Calculated properties

| Compound | Space group | Case | Functional | Remark | Result |
|---|---|---|---|---|---|
| TaNbO5 | C2 | neutral Ta-on-Nb antisite, 28-atom cell | GW (G0W0@r2SCAN) | - | theoretical largest energy gap near the Fermi level 4.285 eV; theoretical E_gap (HOMO-LUMO) 4.285 eV |
| Ti₃AlO | No. 63 | (110)-oriented surface, 8.7 Å thick layer | WC | doubtful: it includes the strain energy of another functional's geometry | surface energy σ 2.39 J/m2 |
| TiNbGe | No. 129 | - | DFT (r2SCAN) | - | mean atomic volume 16.3 Å³ per atom |
| Pb₅CdS₃Se₃ | No. 25 | N replacing S (NS) (site 1 of 3), 1 out of 6 | DFT (LDA) | - | substitution energy 3.07 eV |